First-principles data

Formula & Space group & System & Method & Result \\
\hline
tetragonal Cu2LuO4 & No. 88 & neutral O vacancy (V_O), 28 atoms per supercell & PBEsol+DMFT & long-time d-shell moment in the paramagnet (maximum over sites) 0.543 μB; instantaneous d-shell moment (maximum over sites) 0.897 μB \\
tetragonal AlPt9Nb2 & No. 123 & neutral Pt vacancy (V_Pt) (site 1 of 4), 24 atoms per supercell & DFT (PBEsol) & mean density of states in a window of roughly ±0.4 eV centred on EF 0.662 states/eV per atom \\
Ir4SnPb3 & Imm2 & - & DFT (r2SCAN) & cell volume per atom 20.7 A^3/atom \\
tetragonal Ga3ZnCo4 & No. 123 & - & DFT (PBEsol) & C33 281.8 GPa; C44 129.3 GPa; Hill-averaged Poisson ratio 0.289; aggregate compressional wave velocity VP 5.928 km s⁻¹; isotropic aggregate VS 3.227 km s⁻¹; elastic Debye temperature θD 476.2 K \\